Calculated properties

Ir(EtCp)(cod) adsorbed on Ir(211) precovered with 7.7 NH per nm², 1.82 nm² cell, cod: 1,5-cyclooctadiene; r²SCAN+rVV10//rev-vdW-DF2 (remark: the same calculation in rev-vdW-DF2 missed its lab check on clean surfaces; an adsorbed state may be short-lived); adsorbate binding energy (negative = attractive) -1.34 eV
NiCl2(ads) on (Al,Ni)-terminated NiAl(110) with CH3(ads) already present at 7.5 nm⁻², 0.94 nm² cell; optB88-vdW//rev-vdW-DF2 (remark: the same calculation in rev-vdW-DF2 missed its lab check on clean surfaces; the layer rearranges into a higher form than its reference, and a lower one may exist; the layer has a lower arrangement that the search missed); adsorbate binding energy (negative = attractive) -2.44 eV; E_ads − E_ads(clean surface), positive if weaker 0.65 eV
acetic acid adsorbed on GaN(0001), with H on three in four of the top Ga atoms, coverage 0.95 per nm², intact; r²SCAN+rVV10 (remark: not checked against measurements; the slab has an unscreened polarization field; at best metastable, as a reacted form is lower in r2SCAN+rVV10); electronic adsorption energy ΔE_ads, exothermic negative -1.67 eV
SiHCl3 on Si-terminated tetragonal MoSi2(112) with 8.1 CO nm⁻² preadsorbed, 1.24 nm² cell; optB88-vdW//rev-vdW-DF2 (remark: the same calculation in rev-vdW-DF2 missed its lab check on clean surfaces; the surface itself rearranges; the layer rearranges into a lower form than its reference; an adsorbed state may be short-lived; the layer has a lower arrangement that the search missed; may include a further rebuilding of the surface); adsorbate binding energy (negative = attractive) -0.54 eV; E_ads − E_ads(clean surface), positive if weaker -0.04 eV
Ru(Me-amd)2(CO)2 adsorbed on Ru(10-15) precovered with 23.6 B per nm², 1.69 nm² cell, Me-amd: N,N'-dimethylacetamidinate; rev-vdW-DF2 (remark: this method missed its lab check on clean surfaces; the search may have missed a lower arrangement of the layer); adsorbate binding energy (negative = attractive) -3.52 eV
cod adsorbed on Al/Cu-terminated θ-CuAl2(101), cod: 1,5-cyclooctadiene; optB88-vdW//rev-vdW-DF2 (remark: the same calculation in rev-vdW-DF2 missed its lab check); adsorbate binding energy (negative = attractive) -0.77 eV; formation energy with CH4(g) and H2(g) as reference states 7.35 eV
O3 adsorbed on Rh(111) precovered with 3.0 PF3 per nm², 1.01 nm² cell; optB88-vdW//rev-vdW-DF2 (remark: the same calculation in rev-vdW-DF2 missed its lab check on clean surfaces; an adsorbed state may be short-lived; only a state on top of the layer, and a chemisorbed one may have been missed; it may split as it lands); adsorbate binding energy (negative = attractive) -0.22 eV
CoCp2 adsorbed on fluorinated rutile TiO2(110), with 5.2 terminal F and 5.2 bridging F per nm², coverage 0.87 per nm², intact; r²SCAN+rVV10 (remark: not checked against measurements; a self-trapped state could be lower; the gap nearly closes, so it's sensitive to the cell and method; depends on the slab's thickness; the surface is metastable, as it has a lower form); electronic adsorption energy ΔE_ads, exothermic negative -2.77 eV